Simulation summary

rVV10 run on MnFeSe₂ (space group P4̄m2) finished: density of states within about 0.2 eV of the Fermi level = 0.714 states/eV per atom, mean Fermi velocity = 2.698 10⁵ m/s, spin polarisation near the Fermi level = 15.95 %, largest spin moment on one atom = 1.891 μB
PET-OMAD-S (machine-learned potential) run on fluorite-type PtSn₂, -1.2% biaxial strain in the (110) plane finished: energy relative to the unstrained cell = 1.692 meV/atom, mean in-plane stress, positive in tension = -0.987 GPa